Computed values

- TiSi (space group Pnma), Cr migration by the vacancy mechanism, on Ti's site, paired with a vacancy of Ti, axes b < c < a: r2SCAN meta-GGA (remark: this method missed its lab check) Ea for diffusion at constant cv 2.92 eV
- the aqueous conversion of [Cd(C2H8N2)(OH)(H2O)3]⁺ (octahedral, singlet, ligand bound by 2 amine N) to [Cd(C2H8N2)(OH)(H2O)2]⁺ (square pyramidal, singlet, ligand bound by 2 amine N), balanced by liquid water; ligand, in any protonation state: ethylenediamine: ωB97M-V/SMD//B3LYP-D4 with 12 explicit outer waters and a learned potential's vibrations (remark: not checked against measurements; unsure by about 10 kJ/mol) standard Gibbs energy change at 25 °C 5.0 kJ/mol
- amorphous In-Ga-Zn oxide (In:Ga:Zn = 1:3:2), Zn atom (bonded to 5 O; to 4 O without the defect; 2.46 Å from the defect) at interstitial H (charge +1; as a hydroxyl; nearest metals Ga at 2.3 Å, Ga at 2.4 Å, Zn at 2.5 Å, Zn at 2.9 Å and Ga at 3.1 Å): HSE06 on r2SCAN geometries (remark: such values missed their lab check; a learned potential made the glass; includes a lasting rearrangement of the glass; the sign means little, as η is near 1) ⁶⁷Zn quadrupolar coupling constant C_Q 8.8 MHz
- the reaction Mo(PF3)6(g) + 2 SiH4(g) → MoSi2(s) + 6 PF3(g) + 4 H2(g): optB88-vdW//rev-vdW-DF2 (remark: this method missed its lab check, putting depositions too far uphill) Gibbs reaction energy at 200 °C, all gases at 1 bar each -3.66 eV, Gibbs reaction energy at 300 °C, all gases at 1 bar each -4.68 eV, Gibbs reaction energy at 400 °C, all gases at 1 bar each -5.70 eV
- non-crystalline InGaZnO₄, O atom (bonded to 1 Ga and 2 Zn; 3.58 Å from the defect) at interstitial H (charge -1; as H on metal; nearest metals Ga at 1.7 Å, Zn at 1.7 Å, Zn at 2.7 Å, Ga at 3.3 Å and Ga at 3.3 Å): HSE06 on r2SCAN geometries (remark: such values missed their lab check; a learned potential made the glass; usually not the lowest form at this charge; includes a lasting rearrangement of the glass) ¹⁷O quadrupole coupling constant (C_Q) 5.67 MHz
- monoclinic Ga₂O₃, Re substitutional on Ga, Ga sublattice position coordinated by 6 O atoms, mean separation 2.00 Å, total spin magnetization 1 μB (charge state +3), 2 μB (charge state +2): HSE06 hybrid DFT (remark: the carrier changes its orbital on the way; such barriers missed their lab check, and real ones can be far lower) activation barrier for capture of an electron at charge +3, Marcus model 1.10 eV
- non-crystalline Ga-Zn oxide of metal composition Ga:Zn = 1:2, Ga atom (neighbours O at 1.83, 1.85, 1.86 and 2.01 Å; nearest metal Zn at 3.15 Å; 3.86 Å from the defect) at an O vacancy (charge +2; the missing O was bonded to 1 Ga and 2 Zn; nearest metals Ga at 1.9 Å, Zn at 2.6 Å, Zn at 3.0 Å, Ga at 3.0 Å and Zn at 3.6 Å): HSE06 ΔSCF on r2SCAN geometries (remark: not checked against measurements; a learned potential made the glass; without the cell's charged background, about 0.2 eV higher per unit of positive charge) ΔBE(Ga 2p) relative to the Ga mean in the defect-free film -0.35 eV
- hydroxylated wurtzite ZnO(0001), with 5.6 bridging OH per nm², O atom (bonded to C; 3.7 Å above the adsorbate-free surface's top heavy atom; one of 3 alike) of intact adsorbed Mo(CO)6, coverage 0.92 per nm²: HSE06 ΔSCF on r2SCAN+rVV10 geometries (remark: its lab check passed, but had no case like this; the slab has an unscreened polarization field; the slab's own field lowers the top's lines by roughly 0.2 eV against the substrate's; a bond of the surface opens) BE(O 1s) relative to E_vac of the surface prior to adsorption (single-line experimental calibration) 536.31 eV, ΔEB(O 1s) relative to the substrate line 3.19 eV
- the reaction Rh(acac)2* → Rh(acac)* + acac* on Al/Rh-terminated RhAl(110), acac: acetylacetonate: RPBE//rev-vdW-DF2 (remark: the barrier may be too low, as DFT didn't follow the whole path; the barrier may be far too high, as the path may not begin at the reactant's lowest pose) barrier height from the adsorbed reactant to the transition state 0.19 eV
- interstitial O atom beneath the NiAl(100) surface with Al termination, weakest-bound O at 10.6 atoms/nm² (7/cell), most stable site at 2.15–4.3 Å depth, others still adsorbed: BEEF-vdW on rescaled rev-vdW-DF2 geometries (remark: the same calculation in rev-vdW-DF2 missed its lab check on pure metals; the layer reconstructs the surface, and other reconstructions may be lower; a whole plane shifted sideways, so it may depend on the slab's size; metastable, as a structure with another adatom moved lies lower; reference state: metastable, as a structure with a displaced host atom lies lower) ΔE vs. O(ads) 3.25 eV
- the reaction Si3H8* → SiH3SiH2SiH2* + H* on Si-terminated PtSi(011) (axes b < a < c) precovered with 5.1 F per nm², 1.58 nm² cell: harmonic transition-state theory on optB88-vdW//rev-vdW-DF2 (remark: the same calculation in rev-vdW-DF2 missed its lab check on clean surfaces' barriers; any barrier to entering the layer is left out) log10 of the reactive sticking coefficient at 300 °C, neglecting site blocking by the layer -4.1
- reaction producing In(OH)₂(NH₂)(H₂O) plus InF₃(H₂O) from In(OH)₂(NHInF₂(H₂O))(H₂O) and HF in aqueous medium, pure water as a continuum only, non-dissociated solutes at 1 mol/L: LC-ωPBE-D3(BJ)/SMD//B3LYP-D4 (remark: checked against only a few measurements; the continuum hydrates HF too weakly) ΔG at 25 °C -21.9 kJ/mol
- tetragonal Nb₄N₃ (space group I4/mmm), Ge diffusion by exchange with a vacancy, replacing niobium, with a niobium-site vacancy as its partner: r2SCAN meta-GGA Q_Bader(Ge), lowest-energy state -0.41 e, magnetic moment of Ge in the lowest-energy state 0 Bohr magnetons, relaxation volume in the lowest-energy state 2.9 Å3, closest Ge-Nb contact in the lowest-energy structure 2.42 angstrom, closest Ge-N contact in the lowest-energy structure 3.12 angstrom
- an O vacancy near the interface of Al2O3 on In-terminated InP(001), 3.5 Å into the amorphous Al2O3 from interface 1, the upper cation-terminated (001) face of InP against Al2O3, at a site bonded to 3 Al, Fermi level at the VBM of InP, against O2 molecules: r2SCAN meta-GGA (remark: one site in one model; includes a wider rearrangement of the stack; a lower structure may be missing; not checked against measurements) formation energy of the defect with charge q = +2 4.24 eV
- W2N (space group I41/amd), Sc on W's site: optB86b-vdW on r2SCAN geometries (remark: not checked against measurements; the host's order may not be its lowest) defect formation energy of dissolved Sc, chemical potentials fixed by bulk Sc and bulk W -2.68 eV
- the aqueous cleavage of the Si-O bond of Si(NH2)(OH)2-OSiH3 (a cluster model of silicon oxynitride) by OH⁻ with N(CH3)4⁺, 3 further explicit waters, etchant at 1 mol/L, its parts already together, associative path: r2SCAN-D4/SMD//B3LYP-D4 (remark: this method missed its lab check; the change with temperature is unreliable) log10 of the pseudo-first-order Eyring rate constant per bond in s⁻¹ at 80 °C and 1 mol/L preassociated etchant 4.8
- non-crystalline Ga-Zn oxide of metal composition Ga:Zn = 1:5, Zn atom (bonded to 4 O at 1.95 to 2.05 Å), defect-free quenched configuration #5: LAK on r2SCAN geometries (remark: such values missed their lab check; a learned potential made the glass) ⁶⁷Zn quadrupolar coupling constant C_Q 22.8 MHz
- non-crystalline In-Zn oxide of metal composition In:Zn = 2:1, O atom (bonded to 3 In and 1 Zn; 3.99 Å from the defect) at interstitial H (charge +1; as a hydroxyl; nearest metals Zn at 2.4 Å, In at 2.6 Å, In at 2.7 Å, In at 2.7 Å and Zn at 3.0 Å): r2SCAN meta-GGA (remark: not checked against measurements; a learned potential made the glass; includes a lasting rearrangement of the glass; without the cell's charged background, about 0.2 eV higher per unit of positive charge; with the core hole its sign may differ) initial-state O 1s core-level binding energy shift relative to the O average in the defect-free film 0.60 eV, initial-state O 1s core-level shift (CLS) from the same atom's binding energy in the pristine structure 0.12 eV
- Ru_i in amorphous MgAl₂O₄, charge q = -1, EF − E_VBM = Eg/2, mean of the per-cell minimum-energy sites: DD-PBE0 on r2SCAN geometries (remark: not checked against measurements; a learned potential made the glass) insertion energy relative to an isolated Ru atom 1.07 eV
- bare NiSi(010), in the setting Pnma, whose b is the shortest axis, surface Si atom (bonded to 4 Ni and Si, and to N of the adsorbate; 0.2 Å above the adsorbate-free surface's top heavy atom) beside intact adsorbed HfCp(NMe2)3, coverage 0.44 per nm²: PBEsol ΔSCF on r2SCAN+rVV10 geometries (remark: its lab check passed, but had no case like this; the thin slab distorts; the surface is metastable, as it has a lower form) Si 2p3/2 binding energy (referenced to the Fermi level, calibrated to one measured line) 100.17 eV, ΔEB(Si 2p3/2) relative to the substrate line 0.41 eV
- OH-terminated α-cristobalite SiO₂(101) with 4.9 single Si-OH groups per nm², band of the Hf-Cl stretch of Cl bonded to Hf (mixed with the torsion of OH bonded to Si; one mode per cell) at the reacting site after the step O-HfCl3* + O → O-HfOCl2* + Cl (earlier: HfCl4 binds at O-H and loses Cl as HCl), 1.6 nm² surface cell: r2SCAN+rVV10 (remark: the product may have lower forms) average length of the stretching bonds 2.339 angstrom, Cartesian harmonic force constant k coupling the two atoms along their bond 13.1 eV/Å²
- amorphous Si₃N₄ functionalized with NH₂ (4.3/nm²) and NH (4.3/nm²), etch step (*N)2(*NH)Si(NH2) + HF(g) + NH3(g) → (*N)(*NH)SiF(NH2) + *NH + NH3(g) (HF breaking the Si-N back bond (to *N), with NH3 as the proton's relay), initial d(Si-N) = 1.71, 1.71, 1.81, 1.85 Å at the reacting Si, 1.81 Å bond broken, cell area 1.16 nm²: transition-state theory on r2SCAN+rVV10 (remark: this method missed its lab check on barriers; a lower path may exist; a proton is already shared or passed in the adsorbed state; its edge-sharing tetrahedra may be unusually reactive; one patch of a glass that a learned potential made; one site of one small amorphous model; the surface is metastable, as it has a lower form) log10 of the forward rate constant (s⁻¹) at 25 °C, starting from the adsorbed reactant -21.5, log10 of the forward rate constant (s⁻¹) at 250 °C, starting from the adsorbed reactant -6.4, log10 of the forward rate constant (s⁻¹) at 600 °C, starting from the adsorbed reactant 1.7
- aqueous-phase [Sb(H₂PO₄)(OH)₅]−, octahedral, singlet, ligand bound by 1 phosphoryl O, protonated at phosphoryl O ×2; ligand, in any protonation state: phosphate: B3LYP-D4/C-PCM with no outer waters highest harmonic frequency 3769 cm^-1
- pristine (10-10) face of AlN, ordered monolayer of the sulfonic acid C10H5F17O3S (R-SO3H → RSO3* + H*, R = 1H,1H,2H,2H-perfluorodecyl, H* on a surface anion): BEEF-vdW on rev-vdW-DF2 geometries (remark: not checked against measurements; a small difference, which magnifies errors) energy change per molecule added on taking the packing density from 2.16 to 2.59 per nm² (negative if energy is released) -6.1 eV, energy change per molecule added on taking the packing density from 2.59 to 3.24 per nm² (negative if energy is released) -6.5 eV